DFT (r2SCAN) predicts that a neutral O vacancy in Y5Ge2O12 (C2/m, #12) (Wyckoff position 8j (0.16, 0.26, 0.58), O-rich limit) has a formation energy E_f of -0.32 eV.

DFT (r2SCAN) gives a neutral Ag vacancy in Y3Ag3Ga8 (Immm) (site 4h at 0 0.2 0.5, Ag-rich) a formation energy E_f of 0.37 eV.

DFT (r2SCAN) gives a neutral Se vacancy in Zn5Se4S (R3m) (site 3a at 0 0 0.15, Se-rich) a formation energy E_f of 3.84 eV.

DFT (r2SCAN) predicts that a neutral Zn vacancy in Ag2ZnGeS4 (Pmn21) (Zn-rich) has a formation energy E_f of 3.07 eV.

DFT (r2SCAN) predicts that a neutral Al vacancy in GAG garnet (Wyckoff position 24d at (0.38, 0, 0.25), in the Al-rich limit) has a formation energy E_f of 12.05 eV.

DFT (r2SCAN) gives a neutral Te vacancy in MgGeTeO6 (P-31c) (Te-rich) a formation energy E_f of 11.08 eV.

DFT (r2SCAN) gives a neutral Ta vacancy in weberite-type La3TaO7 (Cmcm) (Ta-rich) a formation energy E_f of 16.17 eV.

DFT (r2SCAN) predicts that a neutral Ta vacancy in Ta4Ni2N (Fd-3m, #227) (48f (0.44, 0.12, 0.12), under tantalum-rich growth conditions) has a formation energy E_f of 3.45 eV.

r2SCAN+rVV10 gives a neutral Zn vacancy in HgZn3Se4 (Pmn21, #31) (Wyckoff position 2a at (0, 0.83, 0.49), Zn-rich limit) a formation energy E_f of 3.29 eV.

DFT (r2SCAN) gives a neutral Pt vacancy in hexagonal diplatinum silicide (3f site (0.38, 0, 0), under Pt-rich conditions) (remark: Another defect let the crystal relax to a form that is 15 meV per atom lower, so the crystal is unstable at 0 K, and these numbers are for the undistorted form) a formation energy E_f of 0.46 eV.

DFT (r2SCAN) predicts that a neutral Sn vacancy in IrSn4 (P3121, #152) (3b site at (0.08, 0, 5/6), in the Sn-rich limit) has a formation energy E_f of 0.20 eV.

DFT (r2SCAN) predicts that a neutral Ge vacancy in low-temperature Ru2Ge3 (Wyckoff position 8d at (0.17, 0.07, 0.59), in the Ge-rich limit) has a formation energy E_f of 2.93 eV.

DFT (r2SCAN) predicts that a neutral S vacancy in La4Cu6MnS10 (P-1, #2) (under S-rich conditions, 2i site with fractional coordinates 0.18, 0.69, 0.92) has a formation energy E_f of 2.82 eV.

DFT (r2SCAN) gives a neutral Mn vacancy in MnGa4 (Im-3m) (Mn-rich) a formation energy E_f of 2.60 eV.

DFT (r2SCAN) gives a neutral Sr vacancy in SrCa5Cd3 (P63/mcm, #193) (Sr-rich chemical potentials) (remark: Another defect let the crystal relax to a form that is 10 meV per atom lower, so the crystal may be unstable, though in a metal so small a gain may come from the sampling of k-points) a formation energy E_f of 0.23 eV.

r2SCAN+rVV10 gives a neutral Bi vacancy in Bi3SbTe6 (R-3m) (Bi-rich) a formation energy E_f of 1.73 eV.

r2SCAN+rVV10 predicts that a neutral In vacancy in AgInSeS (Cc, #9) (In-rich chemical potentials) has a formation energy E_f of 4.09 eV.

DFT (r2SCAN) predicts that a neutral O vacancy in lead zirconate titanate 50/50 (I4mm, #107) (8c site (0.24, 0.24, 0.68), under O-rich conditions) has a formation energy E_f of 5.19 eV.

r2SCAN+U gives a neutral vanadium vacancy in ZnV2O4 (I41/a, #88) (V-rich chemical potentials) a formation energy E_f of 3.97 eV.

r2SCAN+U predicts that a neutral Sb vacancy in Ba3FeSbO7 (I4mm) (Sb-rich) has a formation energy E_f of 7.38 eV.

r2SCAN+U+rVV10 gives a neutral vanadium vacancy in 1T-vanadium dichloride (V-rich chemical potentials) a formation energy E_f of 3.07 eV.

DFT (r2SCAN) gives a neutral Li vacancy in LiMnSc4S8 (Cm, #8) (Li-rich chemical potentials) a formation energy E_f of 3.21 eV.

DFT (r2SCAN) predicts that a neutral Sn vacancy in Ba5Al5Sn (P-6m2, #187) (Sn-rich chemical potentials) has a formation energy E_f of 2.19 eV.

r2SCAN+rVV10 predicts that a neutral O vacancy in Pb4(CO3)Cl6·H2O (P21/m, #11) (Wyckoff position 2e at (0.75, 0.25, 0.57), O-rich limit) has a formation energy E_f of 3.54 eV.